* clean Co(0001) vs. amorphous SiO₂ with 4.1 OH/nm², initial uptake of bis(cyclopentadienyl)cobalt after the inhibitor (dimethylamino)trimethylsilane (100 Pa; a full layer wherever it stays), 10 Pa precursor partial pressure: transition-state theory on rev-vdW-DF2//r2SCAN+rVV10 (no better than guessing on published processes) (remark: this method missed its lab check on sticking probabilities; first steps on ideal surfaces, not a film's selectivity; one patch of a glass that a learned potential made; the slab has a lower form; this approach missed its lab check on selectivity; uptake on Co(0001) may be too high; uptake on SiO2 is rough) lg of the substrate-to-substrate uptake rate ratio, Co(0001) divided by SiO₂, T = 150 °C 34.8, lg of the substrate-to-substrate uptake rate ratio, Co(0001) divided by SiO₂, T = 250 °C 30.8